First-principles data

Compound & System & Functional & Remark & Bader charge of the attacked Hf [e] & Bader charge of the leaving O [e] \\
\hline
amorphous HfSiO4 & reaction Hf-O + H2O → Hf-OH + H-O of one molecule with one Hf-O bond, at one 1.87 Å bond picked for a low product, with the attacked Hf bonded to 6 O, and the leaving O to 2 Hf at an angle of 149° to the bond, before the molecule comes & r2SCAN+rVV10 & a learned potential made the glass & 2.62 & -1.22 \\
vitreous HfO$_2$ & reaction Hf-O + H2 → Hf-H + H-O of one molecule with one Hf-O bond, at one 1.91 Å bond picked for a low product, with the attacked Hf bonded to 6 O, and the leaving O to 2 Hf at an angle of 140° to the bond, before the molecule comes & r2SCAN+rVV10 & a learned potential made the glass & 2.62 & -1.21 \\